Q: What does HSE06-D3(BJ)//r2SCAN+rVV10 give for the reaction O-H* + HfCp2Cl2 → O-Hf(C5H5)Cl2* + CpH (HfCp2Cl2 = dichlorobis(cyclopentadienyl)hafnium) on a-HfO₂ with a surface OH coverage of 6.7 per nm² (1.19 nm² supercell) (remark: r2SCAN+rVV10 missed its lab check on barriers; one patch of a glass that a learned potential made)?
A: The reaction barrier from the adsorbed state is 0.86 eV and the transition-state energy relative to the separated reactants is -0.83 eV.

Task: estimate the rev-vdW-DF2//r2SCAN+rVV10 result for the reaction Hf(NMe2)3* → Hf(NMe2)2* + NMe2* (further dissociation; following Hf(NMe2)4 → Hf(NMe2)3* + NMe2*; the grafted Hf is bonded to three O of the surface) on clean anatase TiO₂(101) surface (1.16 nm² surface cell) (remark: not checked against measurements).
Answer: forward activation energy 2.34 eV, activation energy for the back reaction 1.08 eV and E_a,overall (largest energy increase from any state to a later one) 2.34 eV

Task: estimate the r2SCAN+rVV10 result for the reaction O-H* + TaCl5 → O-TaCl4* + HCl (first ligand exchange) on silanol-terminated SiO₂(101) in the α-cristobalite structure, α_OH = 4.9 OH/nm² (single silanols only) (1.63 nm² surface cell) (remark: this method missed its lab check on barriers).
Answer: energy barrier measured from the adsorbed state 0.46 eV, transition-state energy relative to the separated reactants -0.69 eV, activation energy of the reverse reaction starting from an intermediate 0.48 eV and max(E_j − E_i) over all states i and later states j of the reaction path, including the desorbed state 0.64 eV

Task: estimate the ωB97M-V//r2SCAN+rVV10 result for the reaction N-H* + Hf(NMe2)4 → N-Hf(NMe2)3* + HNMe2 (Hf(NMe2)4 = tetrakis(dimethylamido)hafnium) on β-Si₃N₄(0001) with 6.0 × 10¹⁴ cm⁻² OH and 6.0 × 10¹⁴ cm⁻² NH (1.50 nm² supercell) (remark: r2SCAN+rVV10 missed its lab check on barriers; from a constrained structure, not a true saddle; the slab has a lower form).
Answer: reaction barrier from the adsorbed state 0.65 eV and transition-state energy relative to the separated reactants -0.40 eV

Task: estimate the optB88-vdW//r2SCAN+rVV10 result for the reaction HfCp(OMe)3 → HfC8H14O3(H)* (in which the surface's O-H bond parts, with what it took from the surface in brackets; HfCp(OMe)3 = (cyclopentadienyl)trimethoxohafnium) on amorphous Ta2O5 with 4.7 OH per nm² (1.27 nm² cell) (remark: r2SCAN+rVV10 missed its lab check on barriers; from a constrained structure, not a true saddle; includes a rearrangement of the surface; one patch of a glass that a learned potential made; the slab has a lower form).
Answer: reaction barrier from the adsorbed state -0.03 eV

Task: estimate the RPBE//r2SCAN+rVV10 result for the reaction HfI4 → HfI3* + I* on bare C54-TiSi2(001) (1.57 nm² cell) (remark: r2SCAN+rVV10 missed its lab check on barriers; other bonds change too; the saddle may be that of another motion; the slab has a lower form).
Answer: reaction barrier from the adsorbed state 0.36 eV and transition-state energy relative to the separated reactants -2.25 eV

Q: What does rev-vdW-DF2//r2SCAN+rVV10 give for the reaction butanal → C4H7O* + H* (as an enolate) on Cu₂O(100) with 5.6 bridging OH per 100 Å² (model for the native oxide on copper) (1.43 nm² supercell) (remark: r2SCAN+rVV10 missed its lab check on barriers; a lower path may exist)?
A: The reaction barrier from the adsorbed state is 1.50 eV and the transition-state energy relative to the separated reactants is 0.87 eV.

Q: What does r2SCAN+rVV10 give for the reaction H* + H* → H2(g) (recombinative desorption) at two bonded surface atoms (Ga-H and N-H) on otherwise clean GaN(10-10), strained by +3.0% in its plane (1.40 nm² cell) (remark: this method missed its lab check on barriers)?
A: The forward activation energy is 2.39 eV and the activation energy of the reverse reaction starting from the adsorbed products is 0.65 eV.

Task: estimate the RPBE//r2SCAN+rVV10 result for the reaction OH* + BuPO3H2 → O2P(OH)Bu* + H2O (BuPO3H2 = butylphosphonic acid) on TiN(111) terminated by a full O overlayer where the next N plane would sit, with one H per three O (0.93 nm² supercell) (remark: r2SCAN+rVV10 missed its lab check on barriers; from a constrained structure, not a true saddle).
Answer: reaction barrier from the adsorbed state 3.04 eV and transition-state energy relative to the separated reactants 2.36 eV

Q: What does r2SCAN+rVV10 give for the reaction C2H2(g) → C2H2* (addition to dangling bonds; one C atom bonds to each site) at two top atoms that surface each other across a trough (bare Si and bare Si) on otherwise H-passivated Si(110) surface (1.25 nm² surface cell) (remark: this method missed its lab check on barriers)?
A: The energy barrier measured from the adsorbed state is 0.06 eV, the transition-state energy relative to the separated reactants is -0.09 eV, the activation energy for the back reaction is 2.91 eV and the E_a,overall (largest energy increase from any state to a later one) is 0.06 eV.

Task: estimate the RPBE//r2SCAN+rVV10 result for the reaction SiMe3(NMe2) → SiMe3* + NMe2* (dissociative adsorption) on bare Pd(111) (1.05 nm² cell) (remark: r2SCAN+rVV10 missed its lab check on barriers; its electronic state is in doubt).
Answer: energy barrier measured from the adsorbed state 1.44 eV, transition-state energy relative to the separated reactants 2.03 eV, activation energy for the back reaction 0.74 eV and E_a,overall (largest energy increase from any state to a later one) 2.03 eV

Q: What does r2SCAN+rVV10 give for the reaction O-H* + Si(nPr)Cl3 → O-Si(nPr)Cl2* + HCl (first ligand exchange) on α-phase Al₂O₃(0001) surface after hydroxylation, with an areal density of bridging OH of 15.3 nm⁻² (1.37 nm² surface cell) (remark: this method missed its lab check on barriers)?
A: The energy barrier measured from the adsorbed state is 1.19 eV, the transition-state energy relative to the separated reactants is 0.50 eV, the activation energy of the reverse reaction starting from an intermediate is 1.31 eV and the max(E_j − E_i) over all states i and later states j of the reaction path, including the desorbed state is 1.19 eV.